First-principles data

Within r²SCAN+rVV10, chlorine in an interstitial position in GeAsSe (space group Pnna) is found to have a nearest-neighbour distance d$_{NN}$ of Cl (neighbour: As), charge +1 of 2.14 Å and a nearest-neighbour distance d$_{NN}$ of Cl (neighbour: Ge), charge -1 of 2.80 Å.